| Compound | Space group | Case | Method | Result |
|---|---|---|---|---|
| Mo3 Ta1 W1 | I4mm, no. 107 | vanadium atom occupying a tantalum lattice site, 20% V | DFT-r2SCAN | electronic density of states near the Fermi level (within about 0.4 eV) 0.421 states/eV per atom |
| Cl1 I1 | Cm, no. 8 | - | DFT-r2SCAN | calculated width of the largest electronic gap close to EF 2.317 eV; calculated occupied-unoccupied gap 2.317 eV |